Simulation summary

compound & space group & case & method & d$_{NN}$(K–Te) at q = +1 [Å] & K displacement from the ideal lattice site, charge state +1 [Å] & d$_{NN}$(K–Te) at q = 0 [Å] & K displacement from the ideal lattice site, charge state 0 [Å] & d$_{NN}$(K–Te) at q = -1 [Å] & K displacement from the ideal lattice site, charge state -1 [Å] \\
\hline
Mg3CdTe4 & P-43m & K on Cd's site, an ordered alloy & HSE06 & 3.30 & 0.80 & 3.23 & 0.47 & 3.19 & 0.04 \\